Calculated properties

Q: What does Boltzmann equation in r²SCAN, with Sr's mass set to 40.1 give for O₉PbSr₂Zr₃ (space group Pnma, #62) (temperature: 300, mass of: Sr, mass: 40.1)?
A: The average frequency-normalised phonon broadening at room temperature from Boltzmann transport in r2SCAN with a modified mass for one element is 3.47 %, the wave-like tunneling fraction of the lattice thermal conductivity at room temperature from the Boltzmann transport equation in r2SCAN with the mass of one element altered is 40.56 %, the relative weight of four-phonon processes in the scattering of heat-conducting phonons at room temperature after changing the mass of one atomic species (r2SCAN Boltzmann transport) is 9.6 % and the phonon mean free path at 50% cumulative lattice thermal conductivity at room temperature (BTE, r2SCAN, one element's mass changed) is 8.8 nm.

Task: estimate the Boltzmann equation in r²SCAN, with In's mass set to 24.3 result for In2P12N21 (space group C2/m) (temperature: 300, mass of: In, mass: 24.3).
Answer: average frequency-normalised phonon broadening at room temperature from Boltzmann transport in r2SCAN with a modified mass for one element 1.12 %, wave-like tunneling fraction of the lattice thermal conductivity at room temperature from the Boltzmann transport equation in r2SCAN with the mass of one element altered 7.65 %, relative weight of four-phonon processes in the scattering of heat-conducting phonons at room temperature after changing the mass of one atomic species (r2SCAN Boltzmann transport) 8.0 % and phonon mean free path at 50% cumulative lattice thermal conductivity at room temperature (BTE, r2SCAN, one element's mass changed) 118.4 nm

Q: What does Boltzmann equation in r²SCAN, with Tl's mass set to 100 give for Ag₂Al₄Ga₃S₁₂Tl (space group P2₁, #4) (temperature: 300, mass of: Tl, mass: 100.0)?
A: The average frequency-normalised phonon broadening at room temperature from Boltzmann transport in r2SCAN with a modified mass for one element is 3.00 %, the wave-like tunneling fraction of the lattice thermal conductivity at room temperature from the Boltzmann transport equation in r2SCAN with the mass of one element altered is 34.00 %, the relative weight of four-phonon processes in the scattering of heat-conducting phonons at room temperature after changing the mass of one atomic species (r2SCAN Boltzmann transport) is 18.0 % and the phonon mean free path at 50% cumulative lattice thermal conductivity at room temperature (BTE, r2SCAN, one element's mass changed) is 22.3 nm.

Task: estimate the Boltzmann equation in r²SCAN, with Cr's mass set to 27 result for Cr₂MgO₄ (space group Fd-3m, #227) (temperature: 300, mass of: Cr, mass: 27.0).
Answer: average frequency-normalised phonon broadening at room temperature from Boltzmann transport in r2SCAN with a modified mass for one element 0.36 %, wave-like tunneling fraction of the lattice thermal conductivity at room temperature from the Boltzmann transport equation in r2SCAN with the mass of one element altered 1.82 %, relative weight of four-phonon processes in the scattering of heat-conducting phonons at room temperature after changing the mass of one atomic species (r2SCAN Boltzmann transport) 4.2 % and phonon mean free path at 50% cumulative lattice thermal conductivity at room temperature (BTE, r2SCAN, one element's mass changed) 160.9 nm